Relaxed structures from a DFT study of P on Si's site next to a vacancy of Hf in HfSiO4 (I41/amd)

They can include metastable forms, forms that only their symmetry keeps from distorting, and reference structures, such as a clean host or a free molecule. Many lattices were held, and may come from another functional. Learned potentials proposed many of the starting structures, and made any amorphous part.

A supercell with the defect (29 Hf, 120 O, 1 P and 29 Si atoms, net moment 1 μB), relaxed in HSE06:
179
Lattice="9.8718 3.2906 8.9562 3.2906 -9.8718 -8.9562 -3.2906 9.8718 -8.9562" pbc="T T T"
O -0.048 0.177 -16.505
Si 0.079 1.474 -15.646
O 1.224 -1.764 -15.225
O 1.228 1.559 -14.492
Hf 3.3 1.654 -14.107
O 3.302 -0.437 -13.762
O 0.034 3.713 -13.085
Si 3.299 -1.648 -12.681
Hf 0.015 1.643 -12.675
O 2.077 -4.93 -12.275
O 4.509 1.635 -12.244
O 2.081 1.652 -12.227
O 2.075 -1.616 -11.612
O 4.513 -1.619 -11.602
Si 3.285 -4.927 -11.17
Si 3.299 1.658 -11.162
Hf 0.004 4.934 -11.203
O -0.013 0.43 -10.788
O 6.597 0.43 -10.788
O -0.006 2.855 -10.777
O 6.591 2.862 -10.783
O 3.3 -3.64 -10.15
O 3.3 0.447 -10.088
O 3.3 2.874 -10.09
O 3.262 -6.027 -10.021
Hf 3.29 -1.629 -9.699
Si -0.005 1.64 -9.694
Si 6.592 1.646 -9.713
Hf 3.259 4.948 -9.68
O 1.188 -1.631 -9.302
O 5.375 -1.644 -9.29
O -1.217 4.931 -9.298
O 1.2 4.938 -9.291
O 5.314 4.921 -9.122
O -1.256 8.262 -8.667
O 5.408 -4.904 -8.606
O 1.212 1.642 -8.62
O 5.386 1.647 -8.627
O 7.814 1.643 -8.638
Hf 3.323 -4.936 -8.308
Si 6.589 -1.651 -8.215
Hf 3.289 1.648 -8.21
Si -0.011 4.941 -8.204
P 6.554 4.932 -8.21
O 3.889 -7.19 -7.786
O 3.283 -2.87 -7.821
O 3.299 -0.438 -7.793
O 3.258 3.724 -7.783
O 3.248 6.159 -7.786
O 6.576 3.765 -7.173
O 6.541 6.108 -7.187
O 6.606 -2.849 -7.119
O 6.583 -0.433 -7.134
O -0.006 3.725 -7.126
O -0.01 6.161 -7.133
Hf 6.595 -4.909 -6.681
Si 3.298 -1.666 -6.729
Hf 6.593 1.606 -6.735
Hf 0.003 1.653 -6.685
Si 3.284 4.941 -6.709
Hf -0.013 8.233 -6.702
O 2.112 -5.064 -6.355
O 4.529 1.655 -6.352
O 4.536 -4.934 -6.294
O 8.631 1.498 -6.267
O 2.097 1.636 -6.322
O 2.072 8.24 -6.31
O 4.501 8.236 -6.318
O 2.08 -1.658 -5.651
O 4.514 -1.685 -5.65
O 4.522 4.956 -5.654
O 8.677 5.06 -5.72
O 8.658 -1.645 -5.63
O 2.081 4.938 -5.618
Si 3.325 1.641 -5.267
Si 3.306 -4.97 -5.243
Hf 6.59 -1.649 -5.215
Si 9.863 1.597 -5.213
Hf -0.003 4.918 -5.2
Hf 6.589 4.943 -5.215
Si 3.291 8.231 -5.23
O 6.58 7.012 -4.854
O 6.62 -3.715 -4.783
O 0.04 0.424 -4.823
O 6.542 0.43 -4.808
O 0.026 2.845 -4.817
O 6.601 2.857 -4.842
O 0.022 7.01 -4.803
O 6.611 -6.14 -4.736
O 3.264 -3.742 -4.168
O 9.837 -3.721 -4.154
O 3.381 0.412 -4.21
O 9.83 2.845 -4.168
O 3.375 2.87 -4.206
O 3.289 7.016 -4.151
O 9.878 0.415 -4.1
O 3.302 9.44 -4.145
Hf 3.301 -1.662 -3.755
Si 6.588 8.217 -3.754
Si 6.627 -4.916 -3.677
Hf 9.879 -1.666 -3.717
Si 0.033 1.635 -3.684
Si 6.583 1.651 -3.737
Hf 3.273 4.943 -3.734
O 1.223 -1.683 -3.337
O 5.364 -1.661 -3.321
O 7.79 -1.626 -3.308
O 1.205 4.94 -3.317
O 5.378 4.933 -3.337
O 7.795 4.926 -3.349
O 1.352 1.632 -2.78
O 5.374 8.211 -2.673
O 7.799 8.2 -2.669
O 5.379 -4.904 -2.628
O 7.818 -4.911 -2.568
O 7.79 1.641 -2.647
O 5.384 1.666 -2.628
Hf 3.27 1.657 -2.376
Si 6.586 4.92 -2.251
Hf 9.995 -4.933 -2.238
Si 6.573 -1.64 -2.235
Hf 9.874 1.636 -2.247
Hf 3.293 8.224 -2.245
O 3.246 -0.425 -1.871
O 3.265 3.732 -1.866
O 3.292 -2.855 -1.836
O 9.858 -2.863 -1.816
O 9.868 -0.431 -1.81
O 3.309 6.151 -1.835
O 6.541 -0.417 -1.162
O 6.578 3.704 -1.172
O 6.594 6.129 -1.168
O 6.578 10.256 -1.18
O 6.57 -2.84 -1.137
Si 3.272 -1.621 -0.769
Si 3.304 4.927 -0.759
Hf 6.586 8.188 -0.751
Si 9.866 -1.649 -0.74
Hf 6.564 1.644 -0.749
O 4.071 1.656 -0.384
O 8.616 1.643 -0.333
O 4.511 8.218 -0.342
O 10.975 -4.928 -0.246
O 4.469 -1.616 0.335
O 8.642 -1.64 0.338
O 1.536 2.036 0.266
O 4.522 4.913 0.318
O 8.651 4.921 0.339
O 11.062 -1.629 0.361
Hf 6.556 -1.647 0.747
Si 9.85 1.654 0.732
Hf 6.58 4.925 0.754
Hf 6.576 11.464 0.794
Si 3.085 1.736 0.885
O 6.509 0.441 1.13
O 6.5 2.835 1.134
O 6.585 9.392 1.147
O 6.581 6.986 1.161
O 9.863 0.439 1.816
O 9.859 2.86 1.818
O 3.186 0.453 1.867
O 3.356 2.894 1.967
Hf 9.881 -1.615 2.216
Si 6.545 1.635 2.237
Si 6.582 8.197 2.248
O 5.377 4.944 2.643
O 7.793 4.907 2.657
O 5.36 1.601 3.344
O 7.786 1.645 3.287
O 7.793 8.206 3.328
Hf 9.872 1.676 3.699
Si 6.578 4.926 3.74
O 9.896 -0.436 4.12
O 6.523 3.694 4.791
Hf 6.57 1.649 5.221
O 8.652 1.631 5.622
O 8.568 4.895 6.134
Si 9.875 1.544 6.664
O 9.904 2.844 7.752
